DFT results

O dangling bond with one Si backbond close to the interface of SiO2 on Si(110), 5.7 Å into the amorphous SiO2 from interface 1, total charge 0, reaction: O-H + H′2 → O-H′ + HH′; RPBE (remark: one path at one site in one model; the same calculation in HSE06 missed its lab check); E_a (forward) 2.66 eV; E_a,rev 2.66 eV; E_FS − E_IS 0.00 eV
O vacancy near the interface of SiO2 on the (0001) and (000-1) faces of 4H-SiC, 3.1 Å into the amorphous SiO2 from interface 1, the Si face, (0001), of 4H-SiC against SiO2, total charge 0, reaction: Si-Si + a free H atom → Si• + H-Si, or a bridge of H; LC-ωPBE (remark: one path at one site in one model; the reactants have a lower arrangement; not checked against measurements); E_a (forward) 1.13 eV; E_FS − E_IS -1.22 eV